Calculated properties

Within r²SCAN+D3(BJ), P1 Rb6 Te5 Zn3 (P-1) (near configuration) is found to have a calculated maximum gap around the Fermi energy of 1.430 eV and a calculated HOMO-LUMO gap of 1.430 eV.
Within N12, a neutral Cd vacancy (site 2 of 3) in Mg3Cd4ZnO8 (Pmm2) (32-atom cell) (remark: doubtful: the moment doesn't fit the electron count, so bands are partly filled on this k-mesh) is found to have a calculated maximum gap around the Fermi energy of 0.977 eV and a calculated HOMO-LUMO gap of 0.000 eV.
Within r2SCAN, hafnium at the bismuth position (Hf_Bi) in Bi2 O2 Te1 (I4/mmm) (1 out of 10) is found to have a calculated maximum gap around the Fermi energy of 0.450 eV and a calculated HOMO-LUMO gap of 0.000 eV.
Within r2SCAN, neutral lithium in an interstitial position (Li_i) in C2 Si1 Zr1 (P3m1) (36 atoms/cell) is found to have a calculated maximum gap around the Fermi energy of 1.112 eV and a calculated HOMO-LUMO gap of 0.000 eV.
Within r2SCAN, a neutral P vacancy (site 2 of 3) in InAl4P5 (I-4m2) (50-atom cell) is found to have a calculated maximum gap around the Fermi energy of 0.900 eV and a calculated HOMO-LUMO gap of 0.623 eV.
Within r²SCAN+rVV10, indium at the cadmium position (In_Cd) (site 2 of 2) in Cd3 Mg3 Se8 Zn2 (P-4) (1 out of 6) is found to have a calculated maximum gap around the Fermi energy of 1.720 eV and a calculated HOMO-LUMO gap of 0.000 eV.
Within HSE06, silicon at the boron position (Si_B) in B3 Cs1 H3 (Fm-3m) (1 out of 24) is found to have a calculated maximum gap around the Fermi energy of 4.266 eV, a total spin magnetic moment of the cell of 1 Bohr magnetons and a maximum spin magnetic moment on a single atom of 0.083 Bohr magnetons.
Cl6 Ge1 K2 (I4/m) was studied in r²SCANh (remark: doubtful), where its calculated maximum gap around the Fermi energy equals 3.194 eV.
Within PBE0, phosphorus at the sulfur position (P_S) (site 4 of 5) in S5 Se3 Sn2 Zr2 (P3m1) (1 out of 20) (remark: doubtful) is found to have a calculated maximum gap around the Fermi energy of 1.022 eV.
Within DD-r²SCANH, S substituting for O (3-fold site) in Zn2WO4 (C2/c) (1 in 16) is found to have a calculated maximum gap around the Fermi energy of 2.001 eV and a calculated HOMO-LUMO gap of 2.001 eV.
When HfSiO4 (amorphous) is measured, the band gap is 6.0 eV. HfSiO4 (I41/amd) was studied in LDA, where its calculated maximum gap around the Fermi energy equals 5.206 eV and its calculated HOMO-LUMO gap equals 5.206 eV.
Within HSE06, silver at the copper position (Ag_Cu) in Ca1 Cu1 O4 Pt1 (Imma) (1 out of 4) (remark: doubtful: the moment doesn't fit the electron count, so bands are partly filled on this k-mesh) is found to have a calculated maximum gap around the Fermi energy of 1.794 eV, a calculated HOMO-LUMO gap of 0.000 eV, a total spin magnetic moment of the cell of 3 Bohr magnetons and a maximum spin magnetic moment on a single atom of 0.719 Bohr magnetons.